With r2SCAN+rVV10 with HSE06 band edges, we obtain for Co on Nd's site in KNdS2 in R-3m (remark: 4f levels left out) a charge-state transition level (4+/3+) referenced to the VBM of 0.47 eV, a charge-state transition level (4+/3+) under the CBM of 2.66 eV, a charge-state transition level (3+/2+) referenced to the VBM of 0.55 eV, a charge-state transition level (3+/2+) under the CBM of 2.57 eV, a charge-state transition level (2+/+) referenced to the VBM of 0.62 eV and a charge-state transition level (2+/+) under the CBM of 2.51 eV.
Calculations on Mn3V(PO4)6 in R3 with r²SCAN yield a formation energy of -2.17 eV per atom.
With r²SCAN, we obtain for a Rh2CrSn(101) slab in #139 (Cr-terminated, with Rh beneath and, on the other side, Rh-terminated, with Sn beneath) an average surface formation energy of 2.04 J/m2 and a mean direction-averaged surface stress (tensile positive) of 1.4 N/m.
Calculations on a randomly mixed alloy of AlN1−xAsx (x = 0.033) in #186 with r²SCAN yield a mixing enthalpy of 56.8 meV per atom, a mixing enthalpy interaction parameter of 3.523 eV per shared site, a density ρ of 3.34 g/cm3 and a (V − V_Vegard)/V_Vegard of -0.1 %.
Calculations on interstitial H in Mg6TiO8 in Fm-3m with r2SCAN with HSE06 band edges yield a charge-state transition level (+/0) referenced to the VBM of 4.60 eV and a charge-state transition level (+/0) under the CBM of 0.87 eV.
With r2SCAN+rVV10 with HSE06 band edges, we obtain for a Se self-interstitial in SiSe2 in #122 (remark: further charges may be stable) a no. of unpaired electrons for defect charge +2 of 0.00, a no. of unpaired electrons for defect charge +1 of 1, a no. of unpaired electrons for defect charge 0 of 0.00 and a no. of unpaired electrons for defect charge -2 of 0.00.
Calculations on interstitial O in Hf7ZrO16 in P1 with r2SCAN with HSE06 band edges (remark: further charges may be stable) yield a charge-state transition level (+/0) referenced to the VBM of 0.83 eV, a charge-state transition level (+/0) under the CBM of 5.08 eV, a charge-state transition level (0/2−) referenced to the VBM of 2.18 eV and a charge-state transition level (0/2−) under the CBM of 3.73 eV.
With r2SCAN+rVV10, we obtain for a CuAu-I-type GaSb0.5As0.5(100) slab (GaAs-terminated, with GaSb beneath, from the bulk band edges) a VBM depth below vacuum of 4.74 eV.
Calculations on an interstitial H atom in Ba5Bi2O10 in #9 (in equilibrium with the competing phases the host would decompose into) with r2SCAN with HSE06 band edges (remark: further charges may be stable) yield an E_form (EF at midgap) of -0.36 eV.
Calculations on a pair made of a substitutional N impurity and a substitutional In impurity in diamond-cubic Ge in #227 with HSE yield a complex binding energy for EF at the VBM (energy cost of separating the pair) of 1.32 eV, a complex binding energy for EF at midgap (energy cost of separating the pair) of 1.25 eV, a complex binding energy for EF at the CBM (energy cost of separating the pair) of 0.61 eV and a complex binding energy for neutral pair from neutral constituents (energy cost of separating the pair) of 1.63 eV.
With r²SCAN, we obtain for an isolated Ca impurity in dhcp La in #194 (remark: it replaces La) an enthalpy of dissolution of the solute from its elemental form of 0.19 eV, a solution energy at the solubility limit of 0.19 eV and a change in volume on solute incorporation of 4.8 Å³ per solute atom.
With r²SCAN, we obtain for an isolated Ru impurity in fcc Ag (remark: it replaces Ag) an enthalpy of dissolution of the solute from its elemental form of 1.91 eV, a solution energy at the solubility limit of 1.91 eV, a change in volume on solute incorporation of -2.8 Å³ per solute atom, a magnetic moment of the solute atom of 1.6 μB and a vacancy–solute binding energy at the most strongly binding neighbor site of -0.13 eV.
Calculations on Ta interstitial migration in zircon-type HfSiO4 (q=+5) with r²SCAN yield a migration energy barrier along the [0 0 1] direction of 1.15 eV and a 3D migration energy Em (upper bound) of 1.98 eV.
Calculations on Ge on Al's site next to Si on Al's site in wurtzite AlN in P63mc with r²SCAN yield a charge-state transition level (2+/0) referenced to the VBM of 3.47 eV and a charge-state transition level (0/2−) referenced to the VBM of 4.80 eV.
Calculations on a small hole polaron in Sr2NbN3 in #15 with r²SCAN yield an energy gain upon self-trapping of 0.11 eV, an Et − Ev of 0.53 eV and a strain energy of the distorted lattice of 0.42 eV.
Calculations on a Cl-on-O substitution in Bi2(SeO3)3 in #14 (on the 4e position, fractional coordinates 0.06, 0.05, 0.43) with r2SCAN with HSE06 band edges yield a charge-state transition level (+/0) referenced to the VBM of 2.53 eV, a charge-state transition level (+/0) under the CBM of 2.25 eV, a charge-state transition level (0/−) referenced to the VBM of 2.93 eV and a charge-state transition level (0/−) under the CBM of 1.85 eV.
Calculations on an interstitial H atom in CaSi2O5 in #2 with HSE yield a charge-state transition level (+/−) referenced to the VBM of 4.51 eV and a charge-state transition level (+/−) under the CBM of 2.43 eV.
With r2SCAN+rVV10 with HSE06 band edges, we obtain for a S antisite on the Sn site in 2H-SnS2 (remark: further charges may be stable) a charge-state transition level (+/0) referenced to the VBM of 0.30 eV and a charge-state transition level (+/0) under the CBM of 2.02 eV.
Calculations on a Ca3Ru2O7(100) slab in #13 (O-terminated, with Ca beneath) with r²SCAN yield an atom-projected moment m of the Ru atoms closest to the surface of 1.13 μB.
Calculations on ZrAuGa in #187 with r²SCAN yield an electronic density of states N(EF) with SO coupling of 0.31 per eV per atom.
Calculations on the (100) surface of VO2 in Pca21 (ending in O over O and V, from the bulk band edges) with r2SCAN+U yield a VBM depth below vacuum of 7.48 eV.
Calculations on CrTeI in #59 with r2SCAN+rVV10 yield a magnitude of the Cr spin magnetic moment with spin-orbit coupling of 3.19 μB, a magnitude of the Te spin magnetic moment with spin-orbit coupling of 0.22 μB and a net spin moment μS from a spin-orbit calculation of 3.05 μB per formula unit.
With HSE, we obtain for a Pm-on-Zn substitution in ZnBe2S3 in #43 (remark: further charges may be stable; 4f levels left out) a charge-state transition level (+/0) referenced to the VBM of 3.47 eV, a charge-state transition level (+/0) under the CBM of 0.63 eV, a charge-state transition level (0/−) referenced to the VBM of 3.99 eV and a charge-state transition level (0/−) under the CBM of 0.11 eV.
With r²SCAN, we obtain for a Sr2CoZnN(001) slab in #123 (terminated by a half-occupied layer of CoZn, with Sr2N beneath) a directionally averaged tensile surface stress of 1.1 N/m.
Calculations on Ar interstitial migration in orthorhombic Si2N2O (q=0) with r²SCAN yield a migration energy barrier along the [0 0 1] direction of 0.81 eV.
With r2SCAN with HSE06 band edges, we obtain for a Zr self-interstitial in ordered Hf0.5Zr0.5O2 in #115 (remark: further charges may be stable) a charge-state transition level (+/0) referenced to the VBM of 4.36 eV and a charge-state transition level (+/0) under the CBM of 1.60 eV.
Calculations on a S self-interstitial in BiPS4 in #73 (growth conditions giving the lowest defect formation energy) with r2SCAN+rVV10 with HSE06 band edges yield an E_form (EF at midgap) of 0.77 eV.
With r²SCAN, we obtain for a Sr3GaAlSn2(101) slab in #44 (Sr-terminated, with Sn, Sr, Sn, Sr and Ga beneath and, on the other side, Al-terminated, with Ga beneath) an average surface formation energy of 0.83 J/m2 and a mean direction-averaged surface stress (tensile positive) of 0.7 N/m.
With HSE, we obtain for a LiBa3Ru2O9(001) slab in #63 (terminated by a half-occupied layer of Li, with BaO3 beneath, from the bulk band edges) an electron affinity χ of 4.09 eV.
With r²SCAN, we obtain for a CaGeO3 wollastonite(001) slab in #2 (O-terminated, with Ca and GeO beneath, from the bulk band edges) a VBM depth below vacuum of 6.58 eV.
Calculations on a Ni-on-Zr substitution in ZrO2 in #29 (growth conditions giving the lowest defect formation energy) with r2SCAN with HSE06 band edges (remark: further charges may be stable) yield an E_form (EF at midgap) of 0.68 eV.
With r2SCAN with HSE06 band edges, we obtain for a Pr-on-Ca substitution in CaGa2O4 in #33 (4a position (0.11, 0.0, 0), optimal growth conditions for forming this defect) an E_form (EF at midgap) of -1.13 eV.